compound, case, method, remark, initial-state chemical shift of the O 1s binding energy from its mean in the defect-free film [eV], "O 1s binding energy shift in the initial-state approximation, relative to the same atom without the defect [eV]"
reduced-density amorphous InGaZnO4 (ρ = 5.24 g cm⁻³), "O atom (bonded to 1 In, 2 Ga and 1 Zn; 2.55 Å from the defect) at interstitial H (charge -1; as H on metal; nearest metals Zn at 1.6 Å, Zn at 1.7 Å, Ga at 2.7 Å, Zn at 3.1 Å and In at 3.1 Å)", r2SCAN, "not checked against measurements; a learned potential made the glass; usually not the lowest form at this charge; without the cell's charged background, about 0.2 eV higher per unit of positive charge; with the core hole its sign may differ", 0.39, -0.32
amorphous InGaZnO_x (In/Ga/Zn molar ratio 2/1/1), "O atom (bonded to 1 In, 1 Ga and 1 Zn; 3.70 Å from the defect) at an O vacancy (charge 0; the missing O was bonded to 1 In, 1 Ga and 1 Zn; nearest metals Ga at 1.4 Å, In at 1.8 Å, Zn at 2.0 Å, In at 3.6 Å and In at 3.8 Å)", r2SCAN, not checked against measurements; a learned potential made the glass; with the core hole its sign may differ, -0.23, 0.04